Computed values

Crystal	Space group	System	Theory	Result
Ir2Rh7	P-31m	iridium-site nickel (Ni_Ir), on 1 of 6 sublattice sites	GGA-PBEsol	density of states within about 0.4 eV of the Fermi level 1.303 states/eV per atom
Sr2Rh3PtGa4	P-4m2	gallium-site tin (Sn_Ga) (site 2 of 3), on 1 of 16 sublattice sites	HSE	density of states within about 0.4 eV of the Fermi level 0.316 states/eV per atom
ScRh6P4	P-6	rhodium-site ruthenium (Ru_Rh) (11-fold site), on 1 of 18 sublattice sites	optPBE-vdW	density of states within about 0.4 eV of the Fermi level 0.479 states/eV per atom
SrMg8Zn4	I4/mmm	-	LDA	density of states within about 0.4 eV of the Fermi level 0.410 states/eV per atom
SnAsTe3	-	arsenic-site aluminum (Al_As) in a sheet, on 1 of 7 sublattice sites	HSE	density of states within about 0.4 eV of the Fermi level 0.347 states/eV per atom
Ba2AuIn3Al4	P-4m2	indium-site silicon (Si_In) (4-fold site), dopant: Si, 6.67%	GGA-PBEsol	density of states within about 0.4 eV of the Fermi level 0.393 states/eV per atom
CaY2HfP4	P2/m	neutral yttrium monovacancy (V_Y) (site 2 of 2), 32-atom simulation cell	MVS	density of states within about 0.4 eV of the Fermi level 0.330 states/eV per atom
Zr3Co2Ga4	P-6	neutral cobalt-on-gallium antisite defect (Co_Ga) (12-fold site), 27-atom simulation cell	GGA-PBEsol	density of states within about 0.4 eV of the Fermi level 0.669 states/eV per atom; spin polarisation near the Fermi level -4.94 %; net spin moment of the cell 1.153 μB; largest spin moment on one atom 0.940 μB
ScMnRuSi2	I-4m2	-	r2SCAN+rVV10	density of states within about 0.4 eV of the Fermi level 0.362 states/eV per atom; spin polarisation near the Fermi level 14.92 %; largest spin moment on one atom 2.941 μB
Ta3MoS6Se2	Imm2	-	HSE06+D3(BJ)	density of states within about 0.4 eV of the Fermi level 0.408 states/eV per atom
Zr6CN2	P-31m	neutral C interstitial, 27-atom cell	r2SCAN+D3(BJ)	density of states within about 0.4 eV of the Fermi level 0.586 states/eV per atom
Y6BiO12	R-3	oxygen-site sulfur (S_O) (3-fold site), dopant: S, 8.33%	vdW-DF-cx	density of states within about 0.4 eV of the Fermi level 0.467 states/eV per atom